First-principles data

Formula  Space group  Method  V/N [Å³ per atom]
Y2NiSi2  Cmcm, orthorhombic  r2SCAN  19.7